Calculated properties

When Pd2Ga2Al in P-3m1 is calculated with DFT (PBEsol), the ΔH_f is -0.65 eV/atom.